Computed values

At the HSE06 level, the Ir_{Ga} defect in hexagonal GaN (charge -1, spin 3/2, about C3v symmetry, nucleus: Ga with 4 N at 1.93 to 1.95 Å, 6.38 Å from the atom with the most spin, mean of 6 alike) shows a net spin on the atom (in its Voronoi cell) of 0.001 electrons.
At the HSE06 level, interstitial Cu in diamond cubic Si (Fd-3m) (charge 0, spin 1/2, about Td symmetry, nucleus: Si with 4 Si at 2.36 to 2.39 Å and 1 Cu at 2.71 Å, 2.71 Å from the atom with the most spin, mean of 6 alike) (remark: probably depends on the cell's size) shows a net spin on the atom (in its Voronoi cell) of 0.010 electrons, a net s spin on the atom (in its PAW sphere) of 0.002 electrons, a net p spin on the atom (in its PAW sphere) of -0.001 electrons and a net d spin on the atom (in its PAW sphere) of 0.002 electrons.
At the PBEsol on HSE06 geometries level, N on O's site next to W on Hf's site in HfZrO4 (Pc) (polar orthorhombic phase, Hf and Zr in alternate (001) planes, charge -1, spin 1, on the O site with 2 Hf and 2 Zr at a mean 2.19 Å, about C1 symmetry, nucleus: Zr with 7 O at 2.04 to 2.25 Å, 3.44 Å from the atom with the most spin) shows a net spin on the atom (in its Voronoi cell) of 0.011 electrons.
According to HSE06, the (Sn_{Ge}–Va_{Si}) defect complex in zincblende SiGe (F-43m) (an ordered alloy, charge 0, spin 1, about C3v symmetry, nucleus: Ge with 4 Si at 2.39 to 2.41 Å, 4.01 Å from the atom with the most spin, mean of 6 alike) (remark: the ground state is unsure; probably depends on the cell's size) has a net spin on the atom (in its Voronoi cell) of 0.029 electrons, a net s spin on the atom (in its PAW sphere) of 0.002 electrons, a net p spin on the atom (in its PAW sphere) of 0.017 electrons and a net d spin on the atom (in its PAW sphere) of 0.001 electrons.
According to r2SCAN on HSE06 geometries, the Be_{Si} defect in β-SiC (3C polytype, charge 0, spin 1, about C2v symmetry, nucleus: C with 4 Si at 1.89 to 1.90 Å, 3.0 Å from the atom with the most spin, mean of 4 alike) has a net spin on the atom (in its Voronoi cell) of 0.048 electrons.
At the DD-PBE0 on HSE06 geometries level, the Ta_{i} defect in ZB GaAs (charge +1, spin 1, about C3v symmetry, nucleus: Ga with 4 As at 2.44 to 2.48 Å, 4.75 Å from the atom with the most spin, mean of 3 alike) shows a net spin on the atom (in its Voronoi cell) of 0.007 electrons.
According to HSE06, the (Cl_{O}–Ge_{Zr}) defect complex in monoclinic ZrO2 (P21/c) (charge 0, spin 1/2, on the O site with 3 Zr at a mean 2.09 Å, about C1 symmetry, nucleus: Ge with 4 O at 1.82 to 2.16 Å and 1 Cl at 2.43 Å, part of the defect and with the most spin) (remark: this charge is never the stable one) has a net spin on the atom (in its Voronoi cell) of 0.442 electrons, a net s spin on the atom (in its PAW sphere) of 0.309 electrons and a net p spin on the atom (in its PAW sphere) of 0.104 electrons.
According to HSE06, the (Al_{La}–F_{O}) defect complex in A-type La2O3 (charge 0, spin 1/2, on the O site with 6 La at a mean 2.73 Å, about C1 symmetry, nucleus: La with 6 O at 2.34 to 2.94 Å and 1 F at 2.72 Å, with the most spin) (remark: the cell is far too small for this state) has a net spin on the atom (in its Voronoi cell) of 0.136 electrons, a net s spin on the atom (in its PAW sphere) of 0.002 electrons, a net p spin on the atom (in its PAW sphere) of 0.006 electrons, a net d spin on the atom (in its PAW sphere) of 0.051 electrons and a net f spin on the atom (in its PAW sphere) of 0.012 electrons.
According to r2SCAN on HSE06 geometries, the (F_{O}–Y_{Hf}) defect complex in ferroelectric orthorhombic HfO2 (charge -1, spin 1/2, on the O site with 3 Hf at a mean 2.10 Å, about C1 symmetry, nucleus: Hf with 6 O at 2.07 to 2.40 Å and 1 F at 2.16 Å, with the most spin) (remark: this charge is never the stable one; the electron may be partly the host's own) has a net spin on the atom (in its Voronoi cell) of 0.265 electrons.
At the r2SCAN on HSE06 geometries level, the (Al_{Y}–Si_{Y}) defect complex in cubic Y2O3 (charge 0, spin 1/2, on the Y site with 6 O at a mean 2.28 Å and the Y site with 6 O at a mean 2.28 Å, about C1 symmetry, nucleus: Al with 5 O at 1.84 to 2.08 Å, part of the defect, 5.55 Å from the atom with the most spin) (remark: this charge is never the stable one) shows a net spin on the atom (in its Voronoi cell) of 0.001 electrons.
According to PBEsol on HSE06 geometries, the S_{O} defect in β-Ga2O3 (charge +3, spin 1/2, on the O site with 3 Ga at a mean 1.91 Å, about C1 symmetry, nucleus: Ga with 5 O at 1.89 to 2.03 Å and 1 S at 2.51 Å, 2.51 Å from the atom with the most spin) (remark: this charge is never the stable one) has a net spin on the atom (in its Voronoi cell) of 0.012 electrons.
At the r2SCAN on HSE06 geometries level, Se on C's site in C (Fd-3m) (charge +1, spin 1/2, about Cs symmetry, nucleus: C with 3 C at 1.50 to 1.53 Å and 1 Se at 1.79 Å, 1.79 Å from the atom with the most spin) shows a net spin on the atom (in its Voronoi cell) of 0.106 electrons.
According to HSE06, Ta on Al's site in alpha-Al2O3 (R-3c) (charge -3, spin 1/2, about C1 symmetry, nucleus: Ta with 6 O at 2.10 to 2.24 Å, part of the defect and with the most spin) (remark: this charge is never the stable one) has a net spin on the atom (in its Voronoi cell) of 0.651 electrons, a net s spin on the atom (in its PAW sphere) of 0.115 electrons, a net p spin on the atom (in its PAW sphere) of 0.001 electrons, a net d spin on the atom (in its PAW sphere) of 0.629 electrons and a net f spin on the atom (in its PAW sphere) of 0.002 electrons.
At the PBEsol on HSE06 geometries level, the (Mg_{Si}–Li_{i}) defect complex in quartz (SiO2) (P3221) (charge 0, spin 1/2, about C1 symmetry, nucleus: Si with 4 O at 1.60 to 1.63 Å, 3.73 Å from the atom with the most spin) shows a net spin on the atom (in its Voronoi cell) of 0.000 electrons.
According to DD-PBE0 on HSE06 geometries, the (N_{P}–Va_{In}) defect complex in zincblende InP (charge -2, spin 1/2, about Cs symmetry, nucleus: In with 4 P at 2.53 to 2.60 Å, 6.37 Å from the atom with the most spin, mean of 2 alike) has a net spin on the atom (in its Voronoi cell) of 0.008 electrons.
According to DD-PBE0 on HSE06 geometries, Mg on Al's site next to a vacancy of Al in wurtzite AlN (P63mc) (charge -1, spin 3/2, about Cs symmetry, nucleus: Mg with 4 N at 2.00 to 2.03 Å, part of the defect, 2.02 Å from the atom with the most spin) has a net spin on the atom (in its Voronoi cell) of 0.004 electrons.
At the r2SCAN on HSE06 geometries level, the Mn_{i} defect in diamond-cubic Ge (at the measured lattice, charge +1, spin 2, about C3v symmetry, nucleus: Ge with 4 Ge at 2.43 to 2.53 Å and 1 Mn at 2.88 Å, 2.88 Å from the atom with the most spin, mean of 3 alike) shows a net spin on the atom (in its Voronoi cell) of -0.026 electrons.
At the r2SCAN on HSE06 geometries level, the B_{N} defect in zincblende BN (charge +3, spin 1/2, about C1 symmetry, nucleus: B with 3 N at 1.48 to 1.60 Å and 1 B at 1.67 Å, 1.67 Å from the atom with the most spin) (remark: this charge is never the stable one) shows a net spin on the atom (in its Voronoi cell) of 0.125 electrons.
At the PBEsol on HSE06 geometries level, Ir on Si's site in beta-Si3N4 (P63/m) (charge -1, spin 1, about Cs symmetry, nucleus: Si with 4 N at 1.66 to 1.75 Å, 3.06 Å from the atom with the most spin, mean of 2 alike) (remark: the ground state is unsure) shows a net spin on the atom (in its Voronoi cell) of 0.020 electrons.
According to PBEsol on HSE06 geometries, the (P_{Si}–Va_{Hf}) defect complex in tetragonal HfSiO4 (I41/amd) (charge 0, spin 1/2, about C1 symmetry, nucleus: P with 4 O at 1.50 to 1.56 Å, part of the defect, 4.4 Å from the atom with the most spin) (remark: this charge is never the stable one) has a net spin on the atom (in its Voronoi cell) of 0.000 electrons.
According to HSE06, the Tc_{Ti} defect in rutile TiO2 (P42/mnm) (charge 0, spin 3/2, about D2h symmetry, nucleus: Ti with 6 O at 1.92 to 1.99 Å, 3.57 Å from the atom with the most spin, mean of 4 alike) has a net spin on the atom (in its Voronoi cell) of 0.015 electrons, a net s spin on the atom (in its PAW sphere) of 0.001 electrons, a net p spin on the atom (in its PAW sphere) of 0.001 electrons and a net d spin on the atom (in its PAW sphere) of 0.015 electrons.
At the r2SCAN on HSE06 geometries level, Al on Si's site next to B on Si's site in Si2N2O (Cmc21) (charge 0, spin 1, about C1 symmetry, nucleus: Si with 1 O at 1.62 Å and 3 N at 1.66 to 1.82 Å, 3.23 Å from the atom with the most spin) shows a net spin on the atom (in its Voronoi cell) of -0.012 electrons.